According to DD-RSH-CAM, an Y-on-In substitution (Y_In) in ordered In0.75Al0.25As (P-43m) (ordered alloy) has a distance from the Y atom to its nearest neighbour, As (charge 0) of 2.73 Å and a displacement of the Y atom from the lattice site (charge 0) of 0.02 Å.
According to DD-RSH-CAM, an Y-on-Al substitution (Y_Al) in CuAu-ordered Ga0.5Al0.5As (ordered alloy) has a distance from the Y atom to its nearest neighbour, As (charge 0) of 2.72 Å and a displacement of the Y atom from the lattice site (charge 0) of 0.03 Å.